Simulation summary

crystal, symmetry, method, calculated max. energy gap near E_F [eV], calculated E_gap (HOMO-LUMO) [eV]
Zn2SSe, "P-4m2, No. 115", HSE06@PBE, 2.508, 2.508